Computed values

C2H6BiN9OS [P-1], holes by HSE06 with spin–orbit coupling => thermoelectric power (TEP) at 900 K with doping of 1e+18 per cubic centimetre 737 μV/K, thermoelectric power (TEP) at 900 K with doping of 1e+19 per cubic centimetre 539 μV/K, thermoelectric power (TEP) at 900 K with doping of 1e+20 per cubic centimetre 340 μV/K, thermoelectric power (TEP) at 900 K with doping of 1e+21 per cubic centimetre 139 μV/K
BiGa2S4 [P4/nnc], electrons by r2SCAN with spin–orbit coupling => thermoelectric power (TEP) at 900 K with doping of 1e+18 per cubic centimetre -715 μV/K, thermoelectric power (TEP) at 900 K with doping of 1e+19 per cubic centimetre -517 μV/K, thermoelectric power (TEP) at 900 K with doping of 1e+20 per cubic centimetre -317 μV/K, thermoelectric power (TEP) at 900 K with doping of 1e+21 per cubic centimetre -106 μV/K